Simulation summary

Compound & Space group & Case & Functional & Result \\
\hline
Cd3STe2 & No. 8 & (001) plane strained biaxially by +2.4%, remaining dimensions unchanged & r²SCAN & average nearest-neighbor distance ⟨d_NN⟩ 2.706 Å; shortest S–neighbor distance in the first coordination shell 2.588 Å; longest center-to-vertex distance in the S coordination polyhedron 2.694 Å \\
NbO2 & I41/amd & +3% uniaxial strain along [001], other dimensions held & GGA-PBEsol & average nearest-neighbor distance ⟨d_NN⟩ 2.002 Å; shortest O–neighbor distance in the first coordination shell 2.002 Å; longest center-to-vertex distance in the O coordination polyhedron 2.168 Å \\
MgZnSSe & P3m1 & +3% biaxial strain in the (0001) plane, other dimensions held & GGA-PBE & average nearest-neighbor distance ⟨d_NN⟩ 2.500 Å; shortest Se–neighbor distance in the first coordination shell 2.506 Å; longest center-to-vertex distance in the Se coordination polyhedron 2.575 Å \\
Ti2NbVS8 & Pmmm & +1.5% shear strain between [010] and [100] & GGA-PBE & average nearest-neighbor distance ⟨d_NN⟩ 2.368 Å; shortest S–neighbor distance in the first coordination shell 2.326 Å; longest center-to-vertex distance in the S coordination polyhedron 2.547 Å \\
Nb3RuN4 & P3m1 & +1.5% biaxial strain in the (0001) plane, other dimensions held & GGA-PBEsol & average nearest-neighbor distance ⟨d_NN⟩ 2.146 Å; shortest Nb–neighbor distance in the first coordination shell 2.154 Å; longest center-to-vertex distance in the Nb coordination polyhedron 2.343 Å \\
CdSnTe2 & No. 166 & cell parameters taken from PbCdTe2 & GGA-PBEsol & average nearest-neighbor distance ⟨d_NN⟩ 3.085 Å; mean Sn-site bond distance (CN = 6) 3.162 Å \\
AgCdPO4 & No. 63 & (001) plane strained biaxially by -1.5%, remaining dimensions unchanged & GGA-PBEsol & average nearest-neighbor distance ⟨d_NN⟩ 1.748 Å; shortest P–neighbor distance in the first coordination shell 1.535 Å; longest center-to-vertex distance in the P coordination polyhedron 1.571 Å \\
ordered ReS1.5Te0.5 & No. 156 & cell parameters taken from W2S3Te & PBE+D3(BJ) & average nearest-neighbor distance ⟨d_NN⟩ 2.448 Å; mean Re-site bond distance (CN = 6) 2.485 Å \\
ordered GeS0.5Se0.5 & No. 31 & +2.4% shear deformation between [100] and [001] & rVV10 & average nearest-neighbor distance ⟨d_NN⟩ 2.537 Å; shortest Ge–neighbor distance in the first coordination shell 2.475 Å; longest center-to-vertex distance in the Ge coordination polyhedron 2.631 Å \\
CuO & - & two-dimensional structure & LDA & average nearest-neighbor distance ⟨d_NN⟩ 1.912 Å; thickness between the outermost atoms 2.672 Å; cell parameter a 2.704 Å; mean Cu-site bond distance (CN = 5) 2.062 Å \\
ordered Sn0.25Si0.25Ge0.5 & No. 8 & (001) plane strained biaxially by +2%, remaining dimensions unchanged & r²SCAN & average nearest-neighbor distance ⟨d_NN⟩ 2.488 Å; shortest Si–neighbor distance in the first coordination shell 2.409 Å; longest center-to-vertex distance in the Si coordination polyhedron 2.494 Å \\
B2NAs & No. 156 & cell parameters taken from B2NP & GGA-PBE & average nearest-neighbor distance ⟨d_NN⟩ 1.676 Å; mean As-site bond distance (CN = 4) 1.919 Å \\
Co3TaLi4O8 & No. 166 & -4.5% uniaxial deformation along [0001], cell otherwise fixed & GGA-PBEsol & average nearest-neighbor distance ⟨d_NN⟩ 2.005 Å; shortest Li–neighbor distance in the first coordination shell 2.023 Å; longest center-to-vertex distance in the Li coordination polyhedron 2.109 Å \\
TaAlCa2O6 & No. 123 & cell parameters taken from Pb2AlTaO6 & GGA-PBE & average nearest-neighbor distance ⟨d_NN⟩ 2.096 Å; mean Ca-site bond distance (CN = 12) 2.827 Å \\
ordered In0.5Al0.5N & No. 31 & cell parameters taken from GaAlN2 & GGA-PBEsol & average nearest-neighbor distance ⟨d_NN⟩ 1.851 Å; mean In-site bond distance (CN = 4) 2.039 Å \\
InCd3PAs2 & No. 187 & cell parameters taken from Zn3InPAs2 & GGA-PBE & average nearest-neighbor distance ⟨d_NN⟩ 2.535 Å; average distance from the Cd site to the atoms in its nearest-neighbour shell 2.526 Å \\
GeCSe4 & No. 9 & +3.38% shear deformation between [100] and [010] & GGA-PBE & average nearest-neighbor distance ⟨d_NN⟩ 2.124 Å; shortest Ge–neighbor distance in the first coordination shell 2.392 Å; longest center-to-vertex distance in the Ge coordination polyhedron 2.473 Å \\
ordered In0.8Al0.2P & No. 160 & (10-10) plane strained biaxially by +2.4%, remaining dimensions unchanged & GGA-PBE & average nearest-neighbor distance ⟨d_NN⟩ 2.542 Å; shortest P–neighbor distance in the first coordination shell 2.414 Å; longest center-to-vertex distance in the P coordination polyhedron 2.643 Å \\
InS & R3m & on the lattice of InSe & PBE+D3(BJ) & average nearest-neighbor distance ⟨d_NN⟩ 2.583 Å; mean S-site bond distance (CN = 3) 2.583 Å \\
GaN & - & (10-10) plane strained biaxially by +2.4%, remaining dimensions unchanged & GGA-PBE & average nearest-neighbor distance ⟨d_NN⟩ 1.989 Å; shortest Ga–neighbor distance in the first coordination shell 1.989 Å; longest center-to-vertex distance in the Ga coordination polyhedron 2.017 Å \\
SnSb & No. 187 & cell parameters taken from PbSb & GGA-PBEsol & average nearest-neighbor distance ⟨d_NN⟩ 3.344 Å; mean Sn-site bond distance (CN = 12) 3.415 Å \\
L11 PtPd & No. 166 & +1.5% shear deformation between [11-20] and [0001] & LDA & average nearest-neighbor distance ⟨d_NN⟩ 2.723 Å; shortest Pd–neighbor distance in the first coordination shell 2.723 Å; longest center-to-vertex distance in the Pd coordination polyhedron 2.757 Å \\
MgSe & No. 166 & cell parameters taken from MnSe & GGA-PBEsol & average nearest-neighbor distance ⟨d_NN⟩ 2.652 Å; mean Mg-site bond distance (CN = 6) 2.652 Å \\
MoTiN2 & No. 156 & (10-10) plane strained biaxially by -4.5%, remaining dimensions unchanged & GGA-PBEsol & average nearest-neighbor distance ⟨d_NN⟩ 2.058 Å; shortest Mo–neighbor distance in the first coordination shell 2.096 Å; longest center-to-vertex distance in the Mo coordination polyhedron 2.113 Å \\
ScGe2SbTe5 & No. 156 & (0001) plane strained biaxially by -3%, remaining dimensions unchanged & rev-vdW-DF2 & average nearest-neighbor distance ⟨d_NN⟩ 2.887 Å; shortest Sb–neighbor distance in the first coordination shell 2.937 Å; longest center-to-vertex distance in the Sb coordination polyhedron 3.220 Å \\
SiTiN2F2 & No. 65 & cell parameters taken from SiGeN2F2 & PBE+D3(BJ) & average nearest-neighbor distance ⟨d_NN⟩ 1.880 Å; mean Ti-site bond distance (CN = 6) 1.975 Å \\
Hf3NiSi4 & Pm & +2.25% biaxial strain in the (010) plane, other dimensions held & GGA-PBEsol & average nearest-neighbor distance ⟨d_NN⟩ 2.495 Å; shortest Hf–neighbor distance in the first coordination shell 2.660 Å; longest center-to-vertex distance in the Hf coordination polyhedron 2.983 Å \\
RuTiZrSr3O9 & No. 156 & -2.4% uniaxial deformation along [0001], cell otherwise fixed & GGA-PBEsol & average nearest-neighbor distance ⟨d_NN⟩ 2.101 Å; shortest Ru–neighbor distance in the first coordination shell 1.933 Å; longest center-to-vertex distance in the Ru coordination polyhedron 1.953 Å \\
Hg2SeTe & P-4m2 & on the lattice of Cd2SeTe & GGA-PBE & average nearest-neighbor distance ⟨d_NN⟩ 2.750 Å; mean Hg-site bond distance (CN = 4) 2.779 Å \\
SnPbSr2O6 & No. 123 & cell parameters taken from Ba2PbSnO6 & GGA-PBEsol & average nearest-neighbor distance ⟨d_NN⟩ 2.245 Å; mean Sr-site bond distance (CN = 12) 2.974 Å \\
ordered AlP0.8As0.2 & No. 160 & cell parameters taken from Ga5P4As & GGA-PBE & average nearest-neighbor distance ⟨d_NN⟩ 2.393 Å; mean Al-site bond distance (CN = 4) 2.405 Å \\
SrSi6N8 & No. 44 & +1.5% shear deformation between [001] and [100] & GGA-PBEsol & average nearest-neighbor distance ⟨d_NN⟩ 1.779 Å; shortest N–neighbor distance in the first coordination shell 1.681 Å; longest center-to-vertex distance in the N coordination polyhedron 1.770 Å \\